Simulation summary

When the (112̄0) surface of ordered BaSe₀.₅Te₀.₅ (R3̄m) (thickness t = 4.8 Å) is calculated with DFT (r2SCAN), the theoretical min. direct gap is 2.961 eV.
We ran DFT (r2SCAN) on BaMnFeAs₂ (I4̄m2) and found that its highest spin magnetic moment among all atomic sites is 3.887 μB.
When the (101̄0) surface of ScTiIr (P6̄2m) (thickness t = 3.8 Å) is calculated with DFT (r2SCAN), the theoretical E_gap is 0.00 eV.
When Ni₄AlGe (Pmc2₁) is calculated with vdW-DF-cx, the average DOS within approximately ±0.4 eV of the Fermi level is 0.521 states/eV per atom.
We ran SG4 on Mg substituting for Al in purple plague (AuAl2) (Fm-3m) (1 in 32) (remark: doubtful) and found that its average DOS within approximately ±0.4 eV of the Fermi level is 0.340 states/eV per atom.
We ran DFT-PBEsol on Zr2Pt2AlBi (I-42d) and found that its volume per atom is 21.0 Å³/atom.
We ran DFT (r2SCAN) on La on the Sr site (16-fold site) in Sr₂Pd₅P₂ (P4/mmm) (substitution level 1/8) and found that its a is 4.275 angstrom, its c is 8.848 angstrom, its average distance from the impurity site to the 16 nearest atoms is 3.181 angstrom and its per-atom volume change ΔV/V0 is 0.126 %.
When In on the Al site in LaYAl₂ (P4/mmm) (substitution level 1/16) is calculated with r2SCAN+SOC, the ΔE_sub is -0.34 eV.
When the (100) surface of FePt (C2/m) (thickness t = 4.3 Å) is calculated with vdW-DF2, the E_vac − EF is 5.08 eV.
We ran DFT (r2SCAN) on the (110) surface of ZrTiPd2 (P4/mmm) (8.7 Å film) and found that its theoretical E_gap is 0.00 eV.
We ran hybrid DFT (HSE06) on Ag on the Li site in Li₂O (Fm3̄m) (substitution level 1/32) (remark: doubtful: it includes the strain energy of another functional's geometry) and found that its ΔE_sub is 4.24 eV.
We ran SevenNet-l3i5 (machine-learned potential) on O on the C site (site 1 of 3) in TiHfCN (P4mm) (substitution level 1/12) and found that its ΔE_sub is -3.82 eV.